Task: estimate the r²SCAN result for Au4 Cu1 Mg2 in I4/mmm.
Answer: field gradient Vzz (Mg) 1.54 ×10²¹ V/m², field gradient's asymmetry (Mg) 0.01, quadrupole coupling size (Mg) 7.43 MHz, highest NQR line (Mg) 2.23 MHz, field gradient Vzz (Cu) -2.28 ×10²¹ V/m² and field gradient's asymmetry (Cu) 0.00

Task: estimate the r²SCAN result for H8 K6 Mg1 in Fm-3m.
Answer: formation energy -0.28 eV/atom

Task: estimate the r2SCAN+rVV10 result for copper sulphate (CuSO4) in Pban.
Answer: electron mass (along c) 5.1 m_e, electron mass (along a) 7.6 m_e and electron mass (along b) 14 m_e

Task: estimate the r2SCAN+rVV10 result for ordered Rb0.5Na1.5Ga2Se3 in C2/m.
Answer: field gradient Vzz (Rb) -3.03 ×10²¹ V/m², field gradient's asymmetry (Rb) 0.27, quadrupole coupling size (Rb) 9.77 MHz, highest NQR line (Rb) 4.95 MHz, field gradient Vzz (Ga) -8.50 ×10²¹ V/m² and field gradient's asymmetry (Ga) 0.07

Task: estimate the r2SCAN+rVV10 result for Pr1 Rb3 S6 Tb2 in C2/m.
Answer: electron effective mass 0.55 m_e

Task: estimate the r²SCAN result for Cu1 Ga1 La2 in P4/mmm.
Answer: site moments (La) 0.04 μB

Q: What does r2SCAN+rVV10 give for C21H28Cl6O3 in P1?
A: The bulk over shear modulus is 2.08, the longitudinal sound speed is 3.58 km/s, the transverse sound speed is 1.94 km/s, the mean sound speed is 2.16 km/s, the Debye temperature is 301 K and the minimum lattice thermal conductivity is 0.91 W/(m K).

Q: What does r²SCAN give for Ge2 Mg6 Sr1 in P4/mmm?
A: The unscreened plasma energy of free electrons is 4.80 eV, the least unscreened plasma energy over polarisations is 4.57 eV, the lowest plasmon is 12.19 eV, the plasmonic quality −ε1/ε2 at 633 nm is 0.16, the sunlight absorbed by an opaque piece is 36 % and the daylight through a 10 nm film is 16 %.

Q: What does r²SCAN give for Be8 Nb1 W3 in P3m1?
A: The plasma frequency is 3.54 eV, the rms Fermi velocity is 4.55 ×10⁵ m/s, the resistivity times mean free path is 18.6 ×10⁻¹⁶ Ω m², the lowest plasma frequency is 2.81 eV, the highest plasma frequency is 4.67 eV and the resistivity times mean free path along best axis is 10.8 ×10⁻¹⁶ Ω m².

Q: What does r²SCAN give for the 151Eu Mössbauer spectrum of Eu3BiHf4O14 in R-3m?
A: The isomer shift against EuF3 (Eu) is 0.0 mm/s.

Q: What does r²SCAN give for Ge4 La3 Si2 in C2/m?
A: The permittivity at 633 nm (ε1) is -13 and the permittivity at 633 nm (ε2) is 20.

Q: What does r2SCAN shifted to the HSE06 gap give for Cd1 Dy2 Ge4 O12 in P-1?
A: The refractive index at long wavelengths is 1.77, the electronic permittivity is 3.13, the refractive index at 589 nm is 1.79, the birefringence at long wavelengths is 0.039, the birefringence at 589 nm is 0.040 and the Abbe number is 47.